According to r2SCAN+rVV10, a C atom (in C12H29O4Zr; bonded to 3 H and C; one of 8 alike) of reacted Zr(OiPr)4 (turned into C12H29O4Zr (with H from the slab, on O)) on α-cristobalite SiO₂(101) surface with 4.9 single silanol groups per nm² (0.61 nm⁻² coverage) (remark: other products may be lower) has a bond length d(C-H) of 1.09 angstrom, a length of the C–C bond of 1.52 angstrom and a vertical distance above the highest heavy atom of the adsorbate-free surface of 5.2 angstrom. At the r2SCAN+rVV10 level, a C atom (in C9H21O3Ti; bonded to 3 H and C; one of 6 alike) of the adsorbed product of the step Ti(OiPr)4 → Ti(OiPr)3* + OiPr* on bare monoclinic HfO2(-111) (coverage 0.76 per nm²) (remark: the product may have lower forms) shows a bond length d(C-H) of 1.09 angstrom, a length of the C–C bond of 1.52 angstrom and a vertical distance above the highest heavy atom of the adsorbate-free surface of 2.8 angstrom. According to r2SCAN+rVV10, a C atom (bonded to 3 H and C) of intact adsorbed Si(nPr)Cl3 on hydroxylated anatase TiO2(001), with 4.7 terminal OH per nm² (coverage 0.78 per nm²) (remark: the real surface's full reconstruction is left out) has a bond length d(C-H) of 1.09 angstrom, a length of the C–C bond of 1.52 angstrom and a vertical distance above the highest heavy atom of the adsorbate-free surface of 2.5 angstrom. At the r2SCAN+rVV10 level, a C atom (in C2H5S; bonded to 2 H, C and S) of reacted EtSH (split into C2H5S (on Ti) and H (on Ti)) on bare (0001)-oriented titanium surface (0.84 nm⁻² coverage) (remark: other products may be lower) shows a bond length d(C-H) of 1.09 angstrom, a length of the C–C bond of 1.51 angstrom, a bond length d(C-S) of 1.85 angstrom and a vertical distance above the highest heavy atom of the adsorbate-free surface of 3.4 angstrom. At the r2SCAN+rVV10 level, a C atom (bonded to H and 2 O, and to Ta of the surface) of intact adsorbed HCOOH on bare (110)-oriented tantalum surface (0.81 nm⁻² coverage) shows a bond length d(C-H) of 1.09 angstrom, a shortest C-O bond distance of 1.41 angstrom, a longest C–O bond length of 1.48 angstrom, a carbon–tantalum bond distance to the surface of 2.23 angstrom and a vertical distance above the highest heavy atom of the adsorbate-free surface of 1.9 angstrom. At the r2SCAN+rVV10 level, a C atom (in CH3; bonded to 3 H, and to Zn of the surface) of reacted InMe3 (split into C2H6In (on F and O) and CH3 (on Zn)) on wurtzite ZnO(10-10) fluorinated to 11.9 F/nm² (0.75 nm⁻² coverage) (remark: the surface is metastable, as it has a lower form; other products may be lower) shows a bond length d(C-H) of 1.09 angstrom, a carbon–zinc bond distance to the surface of 1.92 angstrom and a vertical distance above the highest heavy atom of the adsorbate-free surface of 1.2 angstrom. At the r2SCAN+rVV10 level, a C atom (bonded to H and 2 C; one of 3 alike) of intact adsorbed MgCp2 on bare (100) face of TiN (0.86 nm⁻² coverage) (remark: partly dissociated, with a bond stretched by over 18%) shows a bond length d(C-H) of 1.08 angstrom, a shortest C–C bond length of 1.40 angstrom, a d_max(C–C) of 1.42 angstrom and a vertical distance above the highest heavy atom of the adsorbate-free surface of 2.7 angstrom. At the r2SCAN+rVV10 level, a C atom (bonded to H and 2 C) of intact adsorbed acetylacetone (enol) on bare (111) face of Cu₂O (0.81 nm⁻² coverage) (remark: another termination may be more stable; the surface is metastable, as it has a lower form; includes a rearrangement of the slab) shows a bond length d(C-H) of 1.08 angstrom, a shortest C–C bond length of 1.38 angstrom, a d_max(C–C) of 1.41 angstrom and a vertical distance above the highest heavy atom of the adsorbate-free surface of 3.4 angstrom. According to r2SCAN+rVV10, a C atom (in C3H9Si; bonded to 3 H and Si; one of 3 alike) of reacted SiMe3F (split into C3H9Si (on O) and F (on Zr)) on clean m-ZrO₂(-111) (0.75 nm⁻² coverage) (remark: other products may be lower) has a bond length d(C-H) of 1.09 angstrom, a bond length d(C-Si) of 1.87 angstrom and a vertical distance above the highest heavy atom of the adsorbate-free surface of 1.9 angstrom. At the r2SCAN+rVV10 level, a C atom (in CH3Ga; bonded to 3 H and Ga) of reacted GaMe3 (split into CH3Ga (on Pt) and 2 × CH3 (on Pt)) on bare (111)-oriented platinum surface (0.94 nm⁻² coverage) (remark: other products may be lower) shows a bond length d(C-H) of 1.09 angstrom, a bond length d(C-Ga) of 1.94 angstrom and a vertical distance above the highest heavy atom of the adsorbate-free surface of 3.8 angstrom. At the r2SCAN+rVV10 level, a C atom (in C3H9Si; bonded to 3 H and Si; one of 2 alike) of reacted SiMe3Cl (split into C3H9Si (on O and Y) and Cl (on Y)) on Y₂O₃(111) (bixbyite, clean surface) (0.52 nm⁻² coverage) (remark: other products may be lower) shows a bond length d(C-H) of 1.09 angstrom, a bond length d(C-Si) of 1.86 angstrom and a vertical distance above the highest heavy atom of the adsorbate-free surface of 2.7 angstrom. At the r2SCAN+rVV10 level, a C atom (in CH3; bonded to 3 H, and to Ru of the surface) of reacted Hf(MeCp)2Me(OMe) (split into C13H17HfO (on O) and CH3 (on Ru)) on Ru(0001), with a quarter layer of O in hcp hollows (2×2) (coverage 0.57 per nm²) (remark: other products may be lower) shows a bond length d(C-H) of 1.09 angstrom, a carbon–ruthenium bond distance to the surface of 2.13 angstrom and a vertical distance above the highest heavy atom of the adsorbate-free surface of 0.9 angstrom. At the r2SCAN+rVV10 level, a C atom (in C5H5MgO3; bonded to H, O and 2 C; one of 2 alike) of the adsorbed product of the step O-Mg(C5H5)* + O3 → O-Mg(C5H5O3)* (earlier: MgCp2 binds at O-H and loses Cp as CpH) on hydroxylated (111)-oriented MgO slab with 13.1 bridged OH groups per nm² (1.09 nm⁻² coverage) (remark: the product may have lower forms) shows a bond length d(C-H) of 1.10 angstrom, a bond length d(C-O) of 1.44 angstrom, a shortest C–C bond length of 1.50 angstrom, a d_max(C–C) of 1.57 angstrom and a vertical distance above the highest heavy atom of the adsorbate-free surface of 3.1 angstrom. According to r2SCAN+rVV10, a C atom (bonded to H, 2 C and Co, and to Si of the surface) of intact adsorbed CoCp(CO)2 on bare NiSi(010), in the setting Pnma, whose b is the shortest axis (coverage 0.89 per nm²) (remark: the thin slab distorts; the surface is metastable, as it has a lower form; partly dissociated, with a bond stretched by over 18%) has a bond length d(C-H) of 1.09 angstrom, a shortest C–C bond length of 1.51 angstrom, a d_max(C–C) of 1.55 angstrom, a bond length d(C-Co) of 2.32 angstrom, a carbon–silicon bond distance to the surface of 2.22 angstrom and a vertical distance above the highest heavy atom of the adsorbate-free surface of 2.0 angstrom. At the r2SCAN+rVV10 level, a C atom (bonded to 2 H, C and S) of intact adsorbed EtSH on bare zinc-blende ZnS(110) (0.82 nm⁻² coverage) shows a bond length d(C-H) of 1.09 angstrom, a length of the C–C bond of 1.51 angstrom, a bond length d(C-S) of 1.83 angstrom and a vertical distance above the highest heavy atom of the adsorbate-free surface of 2.3 angstrom. At the r2SCAN+rVV10 level, a C atom (in CH3In; bonded to 3 H and In) of reacted InMe3 (split into CH3ClIn (with Cl from the slab, on Si) and C2H6 (with no bond to the surface)) on Si0.5Ge0.5(100)-(2×1), with one Cl on each dimer atom (coverage 0.82 per nm²) (remark: one random arrangement of the alloy; other products may be lower) shows a bond length d(C-H) of 1.09 angstrom, a bond length d(C-In) of 2.14 angstrom and a vertical distance above the highest heavy atom of the adsorbate-free surface of 2.2 angstrom.